First-principles data

Q: What does HSE06 give for HfZr3N4O2 in Amm2, No. 38?
A: The mean Hf–neighbor distance (5 nearest neighbors) is 2.095 Å.